r²SCAN predicts that a (100)-oriented Fe5Pd3 surface (space group C2/m) has a work function Φ of 4.50 eV. r²SCAN predicts that a (0001)-oriented Sc3B5Bi surface (space group P-3m1) has a work function Φ of 4.35 eV. r²SCAN gives a (110)-oriented CsCl-type osmium monosilicide surface a work function Φ of 5.10 eV. r²SCAN+rVV10 gives a (103)-oriented Cu3Au2 surface (space group I4/mmm) a work function Φ of 4.74 eV.